First-principles data

- Fe<sub>3</sub>Pd<sub>5</sub>(221) [Cmmm, orthorhombic]: DFT (r2SCAN) E<sub>vac</sub> − E<sub>F</sub> 4.72 eV
- ErCuGe [P6<sub>3</sub>mc, hexagonal]: DFT (PBEsol) cell volume per atom 17.7 Å³ per atom
- ZrVGe [I4/mmm, tetragonal]: r2SCAN+rVV10 total magnetic moment per atom 0.00 μB/atom
- ReFe<sub>15</sub>Pt<sub>40</sub> [P1, triclinic]: DFT (r2SCAN) maximum local magnetic moment 3.44 μ_B, saturation magnetic polarisation J<sub>s</sub> 0.87 T, absolute DOS spin polarization at E<sub>F</sub> 42 %, magnetic energy difference ΔE = E<sub>other</sub> − E<sub>FM</sub> (lowest-energy other order) 25 meV per magnetic atom